Computed values

| Compound | Case | Method | Remark | Centroid of the lowest minority-spin Nb d-derived conduction-band level above the VBM [eV] | Bottom of the lowest-lying minority-spin niobium d band in the conduction band above the valence-band edge [eV] | top of the lowest niobium d level, minority spin, in the conduction band, above the valence band edge [eV] | Fractional occupation of the lowest minority-spin Nb d level in the CB [%] | Fraction on Nb of the lowest Nb d level in the minority-spin conduction band [%] |
|---|---|---|---|---|---|---|---|---|
| α-Ga2O3 (R-3c) with a 6.25% Nb fraction on the Ga sublattice (2.6×10²¹ cm⁻³) | periodic dopants in the neutral charge state, lattice vectors of the r2SCAN-relaxed undoped host, spin-orbit effects omitted | r²SCAN | not checked against measurements; dopant states pin the Fermi level, so the carrier count is an estimate | 5.62 | 5.44 | 5.76 | 0.0 | 74 |